Computed values

## TiPBr (P3m1), -1.5% biaxial strain in the (0001) plane
GW (G0W0@PBE) results
calculated E$_{g}$ (direct): 1.803 eV

## ordered KTa$_{0.5}$Nb$_{0.5}$O$_{3}$ (R3m), -0.75% biaxial strain in the (0001) plane
DFT-HSE06 results
calculated E$_{g}$ (direct): 3.544 eV